crystal	space group	system	method	remark	result
InAl2P2Sb	P3m1	-	PET-MAD-S 1.6 (machine-learned potential)	-	G_VRH 30.19 GPa; VRH Young's modulus 78.20 GPa; C11 110.8 GPa; C12 42.15 GPa; C13 35.28 GPa; C33 125.5 GPa
YF3	Pm-3m	-	PBEsol	-	G_VRH 30.13 GPa; VRH Young's modulus 80.03 GPa; C11 207.7 GPa; C12 12.44 GPa; C44 9.81 GPa
Pb3GeSe4	Pm-3m	on the lattice of Ba3GeSe4	PET-MAD-S 1.6 (machine-learned potential)	-	G_VRH 16.75 GPa; VRH Young's modulus 40.47 GPa; C11 49.09 GPa; C12 10.16 GPa; C44 15.14 GPa; ν_H 0.208
Hg3S2Se	I-4m2	-	PET-OMat-S (machine-learned potential)	-	G_VRH 16.04 GPa; VRH Young's modulus 43.15 GPa; C11 74.38 GPa; C12 24.18 GPa; C13 40.48 GPa; C33 57.88 GPa
InGaAlP3	P3m1	on the lattice of InGaAlAs3	PBEsol	-	G_VRH 37.93 GPa; VRH Young's modulus 88.69 GPa; C11 98.61 GPa; C12 21.79 GPa; C13 11.68 GPa
CsB3C5	Amm2	-	SevenNet-l3i5 (machine-learned potential)	-	G_VRH 35.24 GPa; VRH Young's modulus 93.45 GPa
BeSeO4	I-4	on the lattice of BeSO4	r2SCAN	-	G_VRH 31.01 GPa; VRH Young's modulus 76.94 GPa; C11 92.95 GPa; C12 -0.29 GPa; C13 49.44 GPa
TaWS8	P422	-	PET-OMat-S (machine-learned potential)	-	G_VRH 38.04 GPa; VRH Young's modulus 95.17 GPa; C11 130.3 GPa; C12 38.61 GPa; C13 17.49 GPa; C33 166.3 GPa
Al4C2Si	R3m	-	PET-MAD-S 1.6 (machine-learned potential)	doubtful: it relaxed to a cell whose proportions differ from the given one's by over 8%	G_VRH 35.92 GPa; VRH Young's modulus 96.65 GPa; C11 172.6 GPa; C12 65.75 GPa; C13 58.71 GPa; C33 231.4 GPa
IrNi3Si4	Cc	-	PET-OMat-S (machine-learned potential)	-	G_VRH 69.10 GPa; VRH Young's modulus 183.3 GPa; ν_H 0.327; polycrystalline longitudinal sound velocity 5.868 km s⁻¹; transverse wave speed c_T in a polycrystalline solid 2.978 km s⁻¹; θ_D^el 424.8 K
RuNi2Si6	P-3m1	-	PET-OMat-S (machine-learned potential)	-	G_VRH 31.47 GPa; VRH Young's modulus 88.33 GPa; C11 187.6 GPa; C12 130.6 GPa; C13 126.1 GPa; C33 233.2 GPa
CsCeO2	P4/mmm	-	MACE-MPA-0 (machine-learned potential)	doubtful: it relaxed to a cell whose proportions differ from the given one's by over 8%	G_VRH 29.99 GPa; VRH Young's modulus 73.34 GPa; ν_H 0.223; polycrystalline longitudinal sound velocity 4.065 km s⁻¹; transverse wave speed c_T in a polycrystalline solid 2.428 km s⁻¹; θ_D^el 274.0 K
NbRuCoAl	P4mm	-	SevenNet-0 (machine-learned potential)	doubtful: it relaxed to a cell whose proportions differ from the given one's by over 8%	G_VRH 35.34 GPa; VRH Young's modulus 100.4 GPa; C11 249.1 GPa; C12 179.8 GPa; C13 198.9 GPa; C33 254.7 GPa
Sr2TiFeO6	P4/mmm	-	PET-OMat-S (machine-learned potential)	-	G_VRH 94.00 GPa; VRH Young's modulus 230.2 GPa; C11 270.1 GPa; C12 83.57 GPa; C13 79.50 GPa; C33 232.9 GPa
antiperovskite Sr3SnO	-	-	SevenNet-l3i5 (machine-learned potential)	-	G_VRH 19.40 GPa; VRH Young's modulus 49.29 GPa; C11 61.36 GPa; C12 22.91 GPa; C44 19.52 GPa
Zn2HgSeTe2	I-4m2	-	r2SCAN	-	G_VRH 21.19 GPa; VRH Young's modulus 55.72 GPa; C11 84.20 GPa; C12 25.18 GPa; C13 41.32 GPa
Zn3SnTe4	P4/mmm	-	PET-OMAD-S (machine-learned potential)	-	G_VRH 20.12 GPa; VRH Young's modulus 53.88 GPa; C11 84.74 GPa; C12 49.08 GPa; C13 31.02 GPa; C33 111.7 GPa
rock-salt LaTe	Fm-3m	-	MACE-MPA-0 (machine-learned potential)	-	G_VRH 23.75 GPa; VRH Young's modulus 62.30 GPa; C11 139.7 GPa; C12 12.83 GPa; C44 10.53 GPa; ν_H 0.312
BaCu2S2	I4/mmm	-	r2SCAN	-	G_VRH 31.99 GPa; VRH Young's modulus 83.67 GPa; C11 140.0 GPa; C12 26.78 GPa; C13 49.49 GPa
NbV3O8	Cmmm	-	SevenNet-l3i5 (machine-learned potential)	-	G_VRH 65.14 GPa; VRH Young's modulus 176.8 GPa
CuAlO2	I-42d	-	rigid-ion Morse (force field)	-	G_VRH 48.24 GPa; VRH Young's modulus 133.9 GPa; C11 218.2 GPa; C12 189.7 GPa; C13 187.0 GPa; C33 241.3 GPa
PdCoOS	R3m	-	SevenNet-l3i5 (machine-learned potential)	-	G_VRH 33.05 GPa; VRH Young's modulus 91.99 GPa; C11 161.9 GPa; C12 114.1 GPa; C13 87.45 GPa; C33 460.0 GPa
GaAlAsSb	P3m1	on the lattice of GaAlPSb	r2SCAN	-	G_VRH 38.88 GPa; VRH Young's modulus 100.3 GPa; C11 138.7 GPa; C12 57.48 GPa; C13 41.55 GPa
NaLi2CuO2	I4mm	-	MACE-MPA-0 (machine-learned potential)	-	G_VRH 28.51 GPa; VRH Young's modulus 73.80 GPa; C11 100.4 GPa; C12 21.92 GPa; C13 44.50 GPa; C33 128.2 GPa